DFT results

hydroxylated α-cristobalite SiO₂(101) (single silanols, 4.9 OH/nm²), reaction Ta-O-H* + SiH3(NiPr2) → Ta-O-SiH3* + HNiPr2 (next cycle's ligand exchange; following O-H* + TaCl5 → O-TaCl4* + HCl and then O-TaCl4* + H2O → O-TaCl3(OH)* + HCl and then O-TaCl3(OH)* + H2O → O-TaCl2(OH)2* + HCl and then O-TaCl2(OH)2* + H2O → O-TaCl(OH)3* + HCl and then O-TaCl(OH)3* + H2O → O-Ta(OH)4* + HCl; the grafted Ta is bonded to one O and one OH of the surface), A_cell = 1.63 nm² by r2SCAN+rVV10 (remark: the saddle covers only a later part of the step; so low a frequency is only rough) -> lower bound on the transition state's imaginary frequency 68 cm-1
Si(111) surface with each topmost Si atom bonded to one H atom, etch step (*Si)GeF3 → *SiF + GeF2(g) (GeF2 leaving), A_cell = 1.15 nm² by r2SCAN+rVV10 (remark: so low a frequency is only rough) -> lower bound on the transition state's imaginary frequency 197 cm-1